Ca3Mg2Au3 (#193), neutral Mg on the Ca site, 32-atom supercell; AM05; density of electronic states g(E) within roughly 0.4 eV on either side of the Fermi level: 0.522 states/eV per atom
Ba3BiO (#221), Bi-site Ge, 1 of 8 replaced; DFT-HSE06 (remark: doubtful); density of electronic states g(E) within roughly 0.4 eV on either side of the Fermi level: 0.533 states/eV per atom
CV2 (P-3m1), Sn substituting for V, 16.7% Sn; revTPSS (remark: doubtful: the average over energy may be far from the value at the Fermi level itself, and can even change the other way); density of electronic states g(E) within roughly 0.4 eV on either side of the Fermi level: 0.553 states/eV per atom
Ca6IrAg5 (#12), Ag-site Pt (next to 8 Ca), 1 of 15 replaced; DFT-r2SCAN; density of electronic states g(E) within roughly 0.4 eV on either side of the Fermi level: 0.517 states/eV per atom